{"formula": "EtOH adsorbed on α-cristobalite SiO2(101) with 4.9 NH2 per nm²", "case": "coverage 0.61 per nm², intact", "xc": "r²SCAN+rVV10", "remark": "the surface is metastable, as it has a lower form", "shortest O-H···N hydrogen bond length, from adsorbate H to acceptor N [Å]": 1.96, "largest change in O-H bond length on adsorption [Å]": 0.018}